DFT results

ordered Ge0.125Si0.875 [#25] ([100]–[010] shear strain: +1.5%) was studied in r²SCAN (remark: doubtful: the k-points may have missed a band edge, or a crossing of bands), where its electron effective mass equals 0.36 m_e.

yttrium tantalate [#115] was studied in LDA (remark: doubtful), where its electron effective mass equals 0.63 m_e.

Within rSCAN, GeSi2N4 [P21/m] is found to have an electron effective mass of 0.41 m_e.

AlSc2N3 [#119] was studied in r²SCAN, where its electron effective mass equals 0.68 m_e.